Computed values

rhombohedral W₃N₂ (space group #166) was studied in SevenNet-0 (machine-learned potential), where its formation energy from the elements equals -0.21 eV per atom.